Calculated properties

Q: What does PBEsol give for the Mo2V(001) surface in I4/mmm, tetragonal (film 13.8 angstroms in thickness)?
A: The WF is 4.10 eV.

Q: What does r2SCAN give for the Ag2Co2Cu(11-20) surface in R3m, rhombohedral (film 5.3 angstroms in thickness)?
A: The WF is 4.21 eV.

Q: What does r2SCAN+SOC give for N substituting for S (site 2 of 3) in a sheet of Sn2S3Te (1 in 18) (remark: doubtful)?
A: The WF is 5.78 eV.

Q: What does PBEsol give for a (10-11) film of Ni2AuIn4 (about 7 Å thick (on the ordered crystal's own axes), with Sn for the outermost In)?
A: The WF is 4.25 eV.

Task: estimate the HSE06 result for the (001) surface of HfPd8Al2 in Immm (6.1 Å film) (remark: doubtful).
Answer: WF 4.68 eV

Task: estimate the PBEsol result for the Cu3Au-type InPt3(311) surface (film 3.6 angstroms in thickness).
Answer: WF 4.83 eV

Task: estimate the r2SCAN result for the AlTa2(001) surface in I41/amd, tetragonal (film 12.9 angstroms in thickness).
Answer: WF 4.58 eV

Task: estimate the r2SCAN result for the (010) surface of Sc6SeS5 in C2/m (16.5 Å film).
Answer: WF 2.77 eV